First-principles data

Within DFT-PBEsol, a film with its surfaces parallel to the (110) planes of CaZnIn₄ (slab thickness of about 13 Å, indexed in the ordered cell, Ca atoms nearest the surface replaced with Sr) is found to have an average nearest-neighbor distance of 2.882 angstrom, a distance between the outermost atomic planes of 12.11 angstrom and a first-neighbor distance from a substitutional site to the film's host atoms of 3.328 angstrom. Within DFT-HSE06, Au at the Zn position (site 1 of 3) in SrZn₁₁ in I4₁/amd (1 in every 22 substituted) is found to have an average DOS within approximately ±0.4 eV of the Fermi level of 0.186 states/eV per atom. Within SCAN+rVV10, Hf₃Zr₃Ir₄Cu₂ in C2/m (remark: doubtful: it includes the strain energy of another functional's geometry) is found to have a formation enthalpy of -0.80 eV atom⁻¹. Na at the Sr position (next to 3 Au and 4 Cu) in Sr₂AuCu in P2₁/m (1 in every 16 substituted) was studied in BEEF-vdW, where its average DOS within approximately ±0.4 eV of the Fermi level equals 0.513 states/eV per atom. CsRbPtBi₂ in Cmcm was studied in DFT-PBEsol (remark: doubtful), where its hole eff. mass (directional harmonic avg.) equals 0.214 mₑ. A neutral missing La atom (14-fold site) in Mg₃La₄Ag in P4/mmm (32-atom cell, μ_i = μ_i(pure element)) was studied in DFT-HSE06 (remark: doubtful: it includes the strain energy of another functional's geometry), where its defect formation enthalpy ΔH_f equals 1.41 eV. A neutral missing Pd atom (next to 2 Au, 4 In and 6 Pd) in Pd₅AuIn₂ in I4/mmm (32-atom cell, μ_i = μ_i(pure element)) was studied in DFT-PBEsol, where its defect formation enthalpy ΔH_f equals 1.29 eV. Ir2SnPb7 in Cm was studied in DFT-r2SCAN, where its average bond length from Sn to its 2 closest atoms equals 2.715 angstrom and its average bond length from Pb to its 2 closest atoms equals 2.889 angstrom.